## BaCaRhIn2 (space group P4/mmm)
r2SCAN results
mean atoms-in-molecules (AIM) charge on Ba: 1.02 e
mean atoms-in-molecules (AIM) charge on Ca: 1.25 e
mean atoms-in-molecules (AIM) charge on Rh: -1.37 e
mean atoms-in-molecules (AIM) charge on In: -0.45 e

## La6AgAu5 (space group #71)
r2SCAN results
La 5d projected DOS at the Fermi level (states/eV per La atom): 1.02
La 4f projected DOS at the Fermi level (states/eV per La atom): 0.13
Ag 4d projected DOS at the Fermi level (states/eV per Ag atom): 0.067
Au 5d projected DOS at the Fermi level (states/eV per Au atom): 0.091

## Mg4Pd2Sn5 (space group #10), 119Sn Mössbauer spectrum
r2SCAN results
average Mössbauer isomer shift (IS) referenced to CaSnO3 or SnO2: 2.39 mm/s

## Sr2NiSbO6 (space group #87)
r2SCAN+U results
DOS effective mass md* of the conduction band: 5.2 m₀
conduction band effective density of states Nc at room temperature: 3e+20 per cm³
ΔE to next CB (same spin): 4.89 eV
energy offset to the CBM of the other spin channel: 1.35 eV
hole effective mass mp*: 0.96 m₀
hole density-of-states effective mass: 0.76 m₀

## Li6CeU2N6 (space group #147)
HSE06 results
calculated min. direct gap: 0.88 eV

## NaMnCl3 (space group R-3)
r2SCAN+U results
DOS effective mass md* of the conduction band: 15 m₀
conduction band effective density of states Nc at room temperature: 1.5e+21 per cm³
ΔE to next CB (same spin): 0.00 eV
hole effective mass mp*: 7.0 m₀
hole density-of-states effective mass: 9.6 m₀
effective density of states in the valence band at room temperature: 7.4e+20 per cm³

## Cu6AlGe (space group #25)
r2SCAN results
ρλ along the worst axis: 10.9 ×10⁻¹⁶ Ω m²

## RbI2Br4 (space group #70)
r2SCAN+rVV10 results
DOS at EF with SOC: 0.55 per eV per atom